First-principles data

[PET-OMat-S (machine-learned potential)] orthorhombic B3 Ga1 Ti2 (No. 44) (remark: doubtful: the cell and its end members may not have kept one structure): mixing energy relative to TiB₂ and TiGa₂ in the P6/mmm structure = 320.9 meV atom⁻¹
[AM05] orthorhombic B1 Ga3 Ti2 (No. 44) (remark: doubtful: it includes the strain energy of another functional's geometry): mixing energy relative to TiB₂ and TiGa₂ in the P6/mmm structure = 329.5 meV atom⁻¹